First-principles data

Formula & Symmetry & System & Theory & Remark & Ionization energy (IE) calculated with the DD-RSH-CAM hybrid functional [eV] & EA (DD-RSH-CAM) [eV] \\
\hline
SrGeO$_3$ & #14 & (1 0 0) surface & DD-RSH-CAM, as a correction to r2SCAN & - & 9.41 & 2.19 \\
Tl$_2$SnCl$_6$ & #225 & (1 1 1) surface & DD-RSH-CAM, as a correction to r2SCAN+rVV10 & - & 8.97 & 3.76 \\
CuCdAlS$_3$ & #20 & (1 1 0) surface & DD-RSH-CAM, as a correction to r2SCAN+rVV10 & - & 6.41 & 3.15 \\
palmierite-type Sr$_3$V$_2$O$_8$ & - & (10$\bar{1}$1) surface & DD-RSH-CAM, as a correction to r2SCAN+rVV10 & about 2.0 eV more on a face of like energy; the crystal distorts in a learned potential & 6.98 & -0.15 \\
Hg2CdSe2S & Cmc21 & (100) surface & DD-RSH-CAM, as a correction to r2SCAN+rVV10 & - & 6.09 & 5.20 \\
In$_6$MoO$_{12}$ & #148 & (0001) surface, against: water & DD-RSH-CAM, as a correction to r2SCAN & - & 8.59 & 4.07 \\
CaC2-type BaO$_2$ & - & (0 0 1) surface, against: CdTe & DD-RSH-CAM, as a correction to r2SCAN+rVV10 & - & 6.68 & 1.02 \\
Bi2In4S9 & P21/m & (101) surface & DD-RSH-CAM, as a correction to r2SCAN+rVV10 & - & 5.70 & 3.04 \\